Simulation summary

Formula & Theory & SFE of the solute-free matrix [mJ/m²] & Lattice volume expansion per solute atom [Å3] \\
\hline
tellurium in copper & r2SCAN & 51.1 & 13.4 \\